formula & case & theory & remark & result \\
\hline
am-SiO2 with a surface OH concentration of 4.1 per nm² & C atom (in C16H41HfN4; bonded to 2 H, N and C; C-N 1.45 Å, C-C 1.52 Å; one of 5 alike) of reacted Hf(NEt2)4 (turned into C16H41HfN4 (with H from the slab, on O)), θ = 0.34 nm⁻² & r2SCAN on r2SCAN+rVV10 geometries & one small patch, and a learned potential made the glass; the surface is metastable, as it has a lower form; other products may be lower & ground-state partial charge on C from Bader analysis 0.39 e; Bader atomic charge q(C) in the core-hole final state, hole charge counted -0.71 e; change in adsorbate Bader electron population from the ground state to the core-hole state (overestimates electron transfer) 0.06; spread of the C 1s initial-state shifts across like atoms (highest minus lowest) 0.34 eV \\
Ru(0001), with a quarter layer of O in hcp hollows (2×2) & C atom (bonded to 3 H and C; one of 3 alike) of intact adsorbed NEt3, coverage 0.99 per nm² & r2SCAN on r2SCAN+rVV10 geometries & - & ground-state partial charge on C from Bader analysis 0.04 e; spread of the C 1s initial-state shifts across like atoms (highest minus lowest) 0.11 eV \\